Calculated properties

[DD-RSH-CAM] Ca1 O6 Pb1 Ti2 in #25: calculated smallest direct gap = 5.249 eV
[HISS] S4 Sn5 Te1 in #166, in the unit cell of Pb₅S₄Te: calculated smallest direct gap = 0.252 eV
[DD-RSH-CAM] tI16-B₂CO, at a pressure of 10 GPa: calculated smallest direct gap = 5.868 eV
[DD-PBE0] Cd2STe in Pmn21, at 0.5 GPa: calculated smallest direct gap = 1.290 eV
[HSE06+D3] As1 I1 Sr1 Zn1 in #166: calculated smallest direct gap = 1.276 eV
[DFT-HSE06] As1 In4 P1 Sb2 in #25, at a pressure of 1.5 GPa: calculated smallest direct gap = 0.458 eV
[r2SCAN+D3(BJ)] GaSF in R3m, at 6 GPa: calculated smallest direct gap = 4.187 eV
[rMS-RPBEl] LiAlSe2O8 in C2/m (remark: doubtful: it relaxed to a cell whose proportions differ from the given one's by over 8%): calculated smallest direct gap = 3.652 eV
[r2SCAN+D4] Ca3S2Se in P-3m1, -3.6% biaxial strain in the (10-10) plane: calculated smallest direct gap = 3.067 eV
[DFT-PBEsol] Be1 Cd3 S4 in #121: calculated smallest direct gap = 1.631 eV
[DD-r2SCANH] NS2O in P-1, at 4 GPa: calculated smallest direct gap = 3.734 eV
[sX-LDA] As1 B3 P1 Sb1 in #156, at a pressure of 4 GPa: calculated smallest direct gap = 2.256 eV
[CAM-B3LYP] B4 Ga2 N3 P3 in #21: calculated smallest direct gap = 4.066 eV
[DFT (LDA)] Al4 As1 P2 Sb1 in #38, -0.75% biaxial strain parallel to (001): calculated smallest direct gap = 0.558 eV
[HSE06+D3(BJ)] Br5 H2 In1 in #1: calculated smallest direct gap = 4.026 eV, hole mass (harmonic mean over directions) = 1.222 m_e, shear modulus (Hill average) = 4.73 GPa, Young's modulus (Hill average) = 11.70 GPa, Poisson's ratio (Hill average) = 0.236
[PBEsol+U] Cd2 Hg1 S4 Zn1 in #160, under uniaxial strain of +3% in the [11̄00] direction: calculated smallest direct gap = 0.457 eV